First-principles data

## PtB in R-3m, dilute Ir solute
r²SCAN results
heat of solution of Ir on Pt's site: -0.08 eV
heat of solution of Ir on Pt's site at saturation: 0.46 eV
change of volume by one atom of Ir on Pt's site: -0.7 Å³
binding energy of Ir on Pt's site with a vacancy: -0.11 eV